* Ni2CoMn in Pmmm, -1.6% (001) biaxial strain: PBEsol (remark: not the ground state; doubtful) shortest Ni–X distance (X in the first shell) 2.430 Å
* Sn2Ni3Au2 in Cm: PBE shortest Ni–X distance (X in the first shell) 2.454 Å, maximum first-shell Ni–neighbour separation r_max 2.811 Å
* NiPt3Ge2Si2 in Pm: PBE shortest Ni–X distance (X in the first shell) 2.383 Å, maximum first-shell Ni–neighbour separation r_max 3.070 Å
* Ni4CoFe5 in P2/m: PBEsol shortest Ni–X distance (X in the first shell) 2.461 Å, maximum first-shell Ni–neighbour separation r_max 2.487 Å
* Hf2TiNiSi4 in Pm: r²SCAN shortest Ni–X distance (X in the first shell) 2.241 Å, maximum first-shell Ni–neighbour separation r_max 2.283 Å
* Al3Cu3Ni2 in C2/m, (010) plane strained biaxially by +3%, remaining dimensions unchanged: r²SCAN (remark: doubtful) shortest Ni–X distance (X in the first shell) 2.432 Å, maximum first-shell Ni–neighbour separation r_max 2.833 Å
* Pt2Ni2GeSi3 in Pm: PBE shortest Ni–X distance (X in the first shell) 2.310 Å, maximum first-shell Ni–neighbour separation r_max 2.983 Å